Formula; Space group; System; Method; Result; measured
ZnS; P3m1; +2.4% biaxial strain in the (0001) plane, other dimensions held; GGA-PBEsol; "lowest optical phonon frequency at Γ (imaginary shown as negative) 33.73 cm-1; average high-frequency dielectric constant 6.085; isotropically averaged refractive index n(λ → ∞) 2.467; optical birefringence (extraordinary minus ordinary) -0.012"; "unstrained ZnS (phase not stated): electronic permittivity 5.1 (square of refractive index); unstrained ZnS (sphalerite, F-43m): refractive index 2.37 (at 589 nm); unstrained ZnS (wurtzite, P63mc): size of the birefringence 0.004 (single crystal, at 1400 nm)"
TiIrCoAl; F-43m; at 4 GPa; HSE; lowest optical phonon frequency at Γ (imaginary shown as negative) 196.2 cm-1; -